Simulation summary

4H-silicon carbide, H_i-Si_C, C site with quasi-cubic stacking, spin magnetic moments of 0 μB in the +1 charge state and 1 μB in the 0 charge state, with the 0 state in a metastable atomic configuration by HSE06 (remark: one charge is never the lowest (negative U); such values missed their lab check) -> relaxation energy in charge state +1, from the equilibrium geometry of charge state 0 0.74 eV, dimensionless Huang–Rhys coupling constant S for the defect relaxing in charge state +1 from its charge 0 geometry 8.2, effective phonon energy at charge +1, +1/0 configuration coordinate 87 meV, relaxation energy in charge state 0, from the equilibrium geometry of charge state +1 0.55 eV, dimensionless Huang–Rhys coupling constant S for the defect relaxing in charge state 0 from its charge +1 geometry 8.0, effective phonon energy at charge 0, +1/0 configuration coordinate 64 meV
sapphire (aluminum oxide), Mo_i defect, spin-polarized, total moment 2 μB at charge state +4 and 3 μB at charge state +3 by HSE06 (remark: the same atoms are lower as another defect; an unsure charge correction; such values missed their lab check) -> relaxation energy in charge state +4, from the equilibrium geometry of charge state +3 1.12 eV, dimensionless Huang–Rhys coupling constant S for the defect relaxing in charge state +4 from its charge +3 geometry 13, effective phonon energy at charge +4, +4/+3 configuration coordinate 81 meV, relaxation energy in charge state +3, from the equilibrium geometry of charge state +4 1.16 eV, dimensionless Huang–Rhys coupling constant S for the defect relaxing in charge state +3 from its charge +4 geometry 13, effective phonon energy at charge +3, +4/+3 configuration coordinate 82 meV